{"formula": "sinoite (disilicon dinitride oxide)", "case": "silicon-site chromium, spin-polarized, total moment 3 μB at charge state -3 and 4 μB at charge state -4", "xc": "HISS", "remark": "one charge is never the lowest (negative U); the same atoms are lower as another defect; the spin is unsure; an unsure charge correction; this method missed its lab check", "transition level above valence band (-3/-4) [eV]": 6.60, "transition level below conduction band (-3/-4) [eV]": 0.83}
{"formula": "W/o-HfO₂/W stack in short circuit ((001)-oriented Pca2_1 film, (110)-oriented metal)", "case": "8 cation planes thick, bcc W strained to fit the film, abrupt single-domain model, polarization counted from cubic fluorite, with 1/2 H added for each outermost cation at its top interface, polarized away from the top interface", "xc": "r²SCAN+rVV10", "remark": "not checked against measurements", "out-of-plane zero-field polarization of the structure in the film's middle (counted from cubic fluorite) [μC/cm²]": 56.8, "electric displacement field in the film's middle [μC/cm²]": 57.6, "out-of-plane strain in the film's middle (relative to the bulk at the same in-plane lattice) [%]": -0.2, "mean out-of-plane polar cation-anion offset in the bulk [Å]": 0.29}
{"formula": "H_i in the interface region of HfO₂ on In-terminated InP(001)", "case": "0.5 Å into the amorphous HfO2 from interface 2, the lower cation-terminated (001) face of InP against HfO2, bonded to 1 H at charge +1, bonded to 1 Hf + 1 In at charge -1", "xc": "HISS", "remark": "one site in one model; one charge is only metastable; the defect moves or rebonds away from this site; the same calculation in HSE06 missed its lab check", "transition level above valence band of InP (+1/-1) [eV]": 1.93}
{"formula": "bixbyite indium(III) oxide", "case": "oxygen-site carbon complexed with an interstitial hydrogen atom, charge 0, spin 1/2, about C1 symmetry, nucleus: In with 5 O at 2.14 to 2.26 Å and 1 C at 2.20 Å, 2.2 Å from the atom with the most spin", "xc": "DD-PBE0 on HSE06 geometries", "remark": "this charge is never the stable one", "quadrupole coupling eQVzz/h of ¹¹⁵In [MHz]": -283, "net spin on the atom (in its Voronoi cell) [electrons]": 0.014}
{"formula": "B3 aluminum arsenide", "case": "interstitial manganese atom, in the energetically most favorable arrangement on its migration route", "xc": "r2SCAN", "remark": "not checked against measurements", "relaxation volume (charge +2, Fermi level at the valence band top) [Å³]": 12.9, "relaxation volume (charge +2, Fermi level at the conduction band bottom) [Å³]": 6.6}
{"formula": "bcc W Σ5 (310)[001] symmetrical tilt grain boundary with Re impurity", "case": "0.79 nm² per solute atom", "xc": "r2SCAN", "remark": "only its sign was checked against measurements", "Rice-Wang change in the work of separation per solute atom (negative if embrittling) (solute at its most stable site on either fracture surface) [eV]": 0.10, "change in the work of separation per area (solute at its most stable site on either fracture surface) [J/m²]": 0.02}
{"formula": "amorphous InGaZnO_x (In/Ga/Zn molar ratio 2/1/3)", "case": "O atom (bonded to 4 Zn; 3.04 Å from the defect) at interstitial H (charge -1; as H on metal; nearest metals Zn at 1.7 Å, Ga at 1.8 Å, In at 2.6 Å, Ga at 3.0 Å and Zn at 3.0 Å)", "xc": "r2SCAN", "remark": "not checked against measurements; a learned potential made the glass; usually not the lowest form at this charge; without the cell's charged background, about 0.2 eV higher per unit of positive charge; with the core hole its sign may differ", "initial-state O 1s binding-energy shift (relative to its element's mean in the defect-free film) [eV]": -0.06, "initial-state O 1s binding-energy shift (relative to the same atom without the defect) [eV]": 0.10}
{"formula": "wurtzite gallium(III) nitride", "case": "gallium-site iron complexed with gallium-site lithium, charge +1, spin 3, about Cs symmetry, nucleus: Fe with 4 N at 1.84 to 1.95 Å, part of the defect and with the most spin", "xc": "PBEsol on HSE06 geometries", "remark": "may be spin-contaminated; not a gapped ground state in this method", "net spin on the atom (in its Voronoi cell) [electrons]": 3.197}
{"formula": "zinc-blende GaAs", "sg": "F-43m", "case": "Ga on As's site next to interstitial H, net spin 1 μB at charge 0 and 0 μB at charge -1", "xc": "DD-r²SCAN", "remark": "such values missed their lab check", "emission width at 0 K (electron capture at charge 0) [eV]": 0.17, "emission width at 0 K (hole capture at charge -1) [eV]": 0.11}
{"formula": "pristine In₀.₅Ga₀.₅As(110)", "case": "Br atom (bonded to In of the surface) of reacted HBr (split into Br (on In) and H (on As)), at a coverage of 0.69/nm²", "xc": "HSE06 ΔSCF on r²SCAN+rVV10 geometries", "remark": "not checked against measurements; the alloy is an ordered stand-in; other products may be lower", "core-level Br 3d5/2 binding-energy shift (relative to Br bonded to H in gaseous HBr) [eV]": -4.53}
{"formula": "amorphous Ga2O3", "case": "O atom (bonded to 3 Ga; 3.62 Å from the defect) at an O vacancy (charge 0; the missing O was bonded to 3 Ga; nearest metals Ga at 1.4 Å, Ga at 1.7 Å, Ga at 2.3 Å, Ga at 3.3 Å and Ga at 3.4 Å)", "xc": "r2SCAN", "remark": "not checked against measurements; a learned potential made the glass; includes a lasting rearrangement of the glass; with the core hole its sign may differ", "initial-state O 1s binding-energy shift (relative to its element's mean in the defect-free film) [eV]": 0.13, "initial-state O 1s binding-energy shift (relative to the same atom without the defect) [eV]": 0.12}
{"formula": "4H-silicon carbide", "sg": "No. 186", "case": "silicon-site boron complexed with silicon-site germanium, 4H polytype, charge 0, spin 1/2, on the hexagonal site of Si and the hexagonal site of Si, about C1 symmetry, nucleus: C with 4 Si at 1.88 to 1.89 Å, 2.96 Å from the atom with the most spin", "xc": "DD-PBE0 on HSE06 geometries", "isotropic ¹³C hyperfine coupling a [MHz]": 12.0, "axial ¹³C hyperfine coupling b (A∥ = a + 2b) [MHz]": 4.86, "net spin on the atom (in its Voronoi cell) [electrons]": 0.043}
{"formula": "bare hexagonal La2O3(0001)", "case": "ordered monolayer of the thiol C6H6S (R-SH → RS* + H*, R = phenyl, H* on a surface anion)", "xc": "BEEF-vdW on rev-vdW-DF2 geometries", "remark": "this kind of calculation missed its lab check; at one density or more, includes a rearrangement of the surface", "packing density with the lowest energy per molecule (out of 2.99, 3.74 and 4.99) [molecules/nm²]": 3.74}
{"formula": "NH₂O⁻-induced Si–Si cleavage of Si(SiH₃)₃-SiH₃ in water (cluster model for Si)", "case": "with 3 extra explicit water molecules and 1 M etchant, via an associative route", "xc": "ωB97M-V/C-PCM//B3LYP-D4", "remark": "this method missed its lab check", "Gibbs energy of the product complex relative to the separated reactants (25 °C) [kJ/mol]": -42.5}
{"formula": "rock-salt magnesia", "case": "magnesium-site lithium complexed with an interstitial hydrogen atom, charge -1, spin 1/2, about C3v symmetry, nucleus: Mg with 1 H at 1.97 Å and 6 O at 2.10 to 2.14 Å, 1.97 Å from the atom with the most spin, mean of 3 alike", "xc": "HSE06", "remark": "this charge is never the stable one; the isotropic part lacks core polarization", "isotropic ²⁵Mg hyperfine coupling a [MHz]": 2.83, "axial ²⁵Mg hyperfine coupling b (A∥ = a + 2b) [MHz]": -0.59}
{"formula": "TaB2", "sg": "P6/mmm", "case": "Ni migration by the vacancy mechanism, on Ta's site, paired with a vacancy of Ta", "xc": "PBEsol on r²SCAN geometries", "remark": "not checked against measurements; activation energies built on it missed their lab check", "migration barrier (within the (001) plane) [eV]": 5.09, "upper bound on the migration barrier (in all three dimensions) [eV]": 7.75, "top of the highest hop in which the guest moves (above the lowest guest-vacancy pair) [eV]": 5.09}